Simulation summary

- Mg2Ni3P (R-3m): TASK (remark: not checked against measurements) product ρλ of resistivity and mean free path (constant mean free path, along a) 16.1 ×10⁻¹⁶ Ω m², product ρλ of resistivity and mean free path (constant mean free path, along c) 6.22 ×10⁻¹⁶ Ω m², product ρλ of resistivity and mean free path (constant mean free path, averaged over directions) 10.5 ×10⁻¹⁶ Ω m²
- indium-doped wurtzite GaN (16.7% of cation sites), fully relaxed, single Ga₄₀In₈N₄₈ SQS, single domain: LDA (remark: the same calculation in r2SCAN+rVV10 missed its lab check) piezoelectric constant d33 3.4 pm/V, piezoelectric constant d31 -1.8 pm/V, piezoelectric constant d15 -4.1 pm/V, piezoelectric constant d33,f of a clamped film (along c) 2.45 pm/V
- gas-phase reaction CH3N(CH3)CCH → CH3NCCH + CH3: a collision-limit estimate on PBE0-D3(BJ) with Lindemann falloff (remark: not checked against measurements) log10 of an upper bound on the rate constant in s⁻¹ (300 °C, in 100 Pa of N2) -5.3
- amorphous In-Zn-O with In:Zn = 1:3, Zn atom (bonded to 4 O; to 5 O without the defect; 3.37 Å from the defect) at interstitial H (charge +1; as a hydroxyl; nearest metals Zn at 2.2 Å, Zn at 2.3 Å, In at 2.7 Å, In at 2.8 Å and Zn at 2.9 Å): r²SCAN (remark: not checked against measurements; a learned potential made the glass; without the cell's charged background, about 0.2 eV higher per unit of positive charge; with the core hole its sign may differ) initial-state Zn 1s binding-energy shift (relative to its element's mean in the defect-free film) 0.47 eV, initial-state Zn 1s binding-energy shift (relative to the same atom without the defect) 0.20 eV
- fluorinated α-Al2O3(0001), with 10.2 F per nm², top Al atom (originally bonded to 3 F and 3 O) carrying 1 I (the surface has 1 F fewer), in a rebuilt form of the surface, 1.37 nm² cell: r²SCAN+rVV10 (remark: the starting site has a lower form; the surface has many rebuilt forms, and lower ones may exist) Bader charge of the Al atom 2.57 e, outward displacement of the Al atom -0.07 Å, length of the Al atom's shortest bond to the surface 1.74 Å, number of the Al atom's remaining bonds to the surface 5
- RuTi (Pm3̄m, cubic), molybdenum diffusing by the vacancy mechanism, Ti-site substitutional–vacancy pair, vacancy also on the Ti site: optB86b-vdW on r²SCAN geometries (remark: not checked against measurements) solute-vacancy binding energy (positive if they attract) 0.16 eV
- gas-phase dissociation TiPhCl3⁻ → TiPhCl2 + Cl⁻: ωB97M-V//ωB97X-D3(BJ) (remark: not checked against measurements) dissociation energy at 0 K 3.05 eV
- amorphous InGaZnO4 (cooled at 3 K/ps), O atom (neighbours Zn at 1.86 Å (which has 4 O), In at 2.06 Å (6 O), In at 2.09 Å (6 O)), defect-free, quenched sample 1: r²SCAN (remark: not checked against measurements; a learned potential made the glass) initial-state O 1s binding-energy shift (relative to its element's mean in the defect-free film) -0.49 eV
- the reaction CO* → C* + O* on Ru(10-15) precovered with 8.9 CO per nm², 1.35 nm² cell: harmonic transition-state theory on r²SCAN+rVV10//rev-vdW-DF2 (remark: the same calculation in rev-vdW-DF2 missed its lab check on clean surfaces' barriers; the layer rearranges into a higher form than its reference, and a lower one may exist; the search may have missed a lower arrangement of the layer) log10 of the forward rate constant in s⁻¹ (200 °C) 0.2, log10 of the forward rate constant in s⁻¹ (300 °C) 2.4, log10 of the forward rate constant in s⁻¹ (400 °C) 4.0, log10 of the backward rate constant in s⁻¹ (300 °C, per site at unit coverages) 3.5
- reaction Al(N(CH3)2)2(Cp)* → Al(N(CH3)2)(Cp)* + N(CH3)2* on Al-terminated θ-CuAl2(001): r²SCAN+rVV10//rev-vdW-DF2 (remark: the same calculation in rev-vdW-DF2 missed its lab check) activation barrier from the adsorbed reactant 0.87 eV, energy of the transition state relative to the gas-phase reactant -1.92 eV
- AlN, nitrogen vacancy defect (VN), charge -2, spin 1/2, about Cs symmetry, nucleus: Al with 4 N at 1.86 to 1.90 Å, 5.24 Å from the atom with the most spin, mean of 2 alike: DD-PBE0 on HSE06 geometries quadrupole coupling eQVzz/h of ²⁷Al -3.21 MHz, net spin on the atom (in its Voronoi cell) 0.010 electrons
- gas-phase ion-pair formation e⁻ + GaBr3(SMe2) → GaBr3⁻ + Me2S⁺ + e⁻: PBE0-D3(BJ)//ωB97X-D3(BJ) (remark: not checked against measurements) thermochemical threshold energy at 0 K 7.55 eV
- isolated neutral Li–Hf atom pair, lowest unrestricted SCF solution located: scalar-relativistic r²SCAN net number of unpaired spins (1.5 Å apart) 1, net number of unpaired spins (1.6 Å apart) 1, net number of unpaired spins (1.8 Å apart) 3, net number of unpaired spins (2 Å apart) 3, net number of unpaired spins (2.2 Å apart) 3, net number of unpaired spins (2.4 Å apart) 3
- WC (P6̄m2, hexagonal), O bound to the W vacancy, O with 5 W and 1 C neighbors, host C shifted to off-lattice positions: r²SCAN Bader charge of O -1.21 e, Bader volume of O 9.6 Å³
- (100) surface of HfF₄ with one extra HfF₄ unit, ligand transfer F* + TiCl4 → Cl* + TiFCl3, which hands Cl to the added Hf atom (originally bonded to 6 F), periodic surface cell, 1.52 nm² in area: transition-state theory on rev-vdW-DF2//r²SCAN+rVV10 (remark: r2SCAN+rVV10 missed its lab check on barriers; a higher saddle may lie on the way; the products lie above the transition state) log10 of the rate of crossing the barrier in s⁻¹ (from the gas at 1 Torr, per free site, 350 °C) 3.9, log10 of the rate constant of crossing the barrier in s⁻¹ (from the adsorbed state, 150 °C) 11.4, log10 of the rate constant of crossing the barrier in s⁻¹ (from the adsorbed state, 250 °C) 11.6, log10 of the rate constant of crossing the barrier in s⁻¹ (from the adsorbed state, 350 °C) 11.8
- (100) surface of β-ZrF₄ with one ZrF₄ unit added, reaction Zr* + 4 F* + 3 Al(CH3)3(g) → ZrF(CH3)3(g) + 3 AlF(CH3)2(g) at the added Zr atom (originally bonded to 6 F), periodic surface cell, 1.54 nm² in area: rev-vdW-DF2//r²SCAN+rVV10 (remark: r2SCAN+rVV10 missed its lab check on which materials etch) overall reaction energy per atom removed 2.32 eV